r2SCAN+rVV10 with HSE06 band edges gives chalcopyrite AgAlTe2(101) with a trigonal Sb2Te(0001) overlayer (remark: this method failed a lab check: a barrier's change between two metals on one substrate) an electron barrier of 1.11 eV and a hole barrier of 0.86 eV. r2SCAN+rVV10 with HSE06 band edges predicts that CuAu(101) in contact with AlF3(11−20) has an electron barrier of 1.86 eV. r2SCAN with HSE06 band edges predicts that TiTe on 3C-SiC(110) (remark: this method failed its lab check) has an electron barrier of 0.49 eV and a hole barrier of 1.74 eV. r2SCAN with hybrid band edges predicts that the TaO1.52N0.65/GaN insulator-semiconductor interface (remark: a learned potential made the glass; this method failed a lab check: barrier for electrons) has an electron barrier of 0.545 eV. r2SCAN+rVV10 with HSE06 band edges predicts that the Zn(10-10)/ML MoS2 junction (remark: this method failed a lab check: a barrier's change between two contacts, against spectra) has an electron barrier of 0.495 eV and a hole barrier of 1.583 eV. r2SCAN+rVV10 with HSE06 band edges gives I4/mcm Ni2B(101) on P-3m1 HfSe2(0001) (remark: this method failed a lab check: a barrier's change between two metals on one substrate) an electron barrier of 0.20 eV and a hole barrier of 0.80 eV. r2SCAN with HSE06 band edges predicts that a ZrCr2 contact to CdTe(001) (remark: this method failed its lab check) has an electron barrier of 0.50 eV and a hole barrier of 0.75 eV. r2SCAN+rVV10 with HSE06 band edges gives P6/mmm SrPd5(10-10) on I4mm BaSrTi2O6(110) [perovskite (100)] (remark: this method failed a lab check: a barrier's change between two metals on one substrate) an electron barrier of 0.09 eV and a hole barrier of 3.21 eV.